First-principles data

gas-phase abstraction Pt(MeCp)(CH3)3 + NH2 → Pt(MeCp)(CH2)(CH3)2 + NH3
functional: ωB97X-D3(BJ)
Hirshfeld charge of Pt in the first product: 0.49 e
N–H internuclear separation for the new bond in the second-listed product: 1.01 Å
N–H Mayer bond order in the second product (new bond): 1.00
Hirshfeld charge of the nitrogen atom in the second product: -0.33 e